DFT results

| crystal | system | theory | remark | result |
|---|---|---|---|---|
| surface obtained by adding 6.7 F atoms per nm² to bare Al(110) | recoil ejection of F from the surface, outermost F coordinated to 1 Al of the surface, kicked straight out along the normal, lateral cell area 0.90 nm², 0 K | r2SCAN molecular dynamics | this method missed its lab check on differences between elements' cohesive energies | threshold recoil energy 8.10 eV; minimum recoil energy for ejection over the removal energy at frozen geometry 1.12 |
| H-passivated Si(111) (initially one H per top-layer Si) with HF added at a coverage of 5.2 nm⁻² | recoil ejection of F from the surface, outermost F coordinated to 1 Si of the surface, kicked straight out along the normal, lateral cell area 1.15 nm², 0 K | r2SCAN molecular dynamics | this method missed its lab check on differences between elements' cohesive energies | threshold recoil energy 8.51 eV; minimum recoil energy for ejection over the removal energy at frozen geometry 1.26 |
| amorphous HfO2 surface with 6.7 nm⁻² OH, modified by OH→F replacement at 6.7 nm⁻² | recoil ejection of HfF from the surface, collective outward-normal kick to HfF including bridging ligands, 4 Hf-O, 2 Hf-F and 1 F-Hf surface bonds, Hf 3.49 Å below the highest atom, 1.19 nm² cell, 0 K | r2SCAN molecular dynamics | not checked against measurements; may be off, as the trajectory didn't conserve energy well; it probably has to squeeze past another atom; a learned potential made the glass; the threshold for a recoil of one of its atoms alone could be quite different | threshold kick energy for the Hf to escape as HfF3O 25.3 eV |